Formula & Symmetry & Case & Functional & Result & lab value \\
\hline
W2O3Se3 & Cmm2 & at 2 GPa & PBE+D3(BJ) & unit cell dimension a 7.081 angstrom; b 9.598 angstrom; c 5.351 angstrom; calculated density 5.959 g/cm3; average nearest-neighbor distance 2.033 angstrom; longest O bond length in the first coordination shell 1.879 angstrom & - \\
rock-salt HfC & Fm$\bar{3}$m, No. 225 & at 5 GPa & PBEsol & unit cell dimension a 4.576 angstrom; calculated density 13.20 g/cm3; average nearest-neighbor distance 2.288 angstrom; smallest first-neighbour distance of carbon 2.288 angstrom; longest C bond length in the first coordination shell 2.288 angstrom; (V − V$_0$)/V$_0$ -1.866 % & HfC (Fm-3m) at ambient pressure: a = 4.64 Å; HfC (cubic, Fm-3m) at ambient pressure: density 12.76 g/cm³ (theoretical density) \\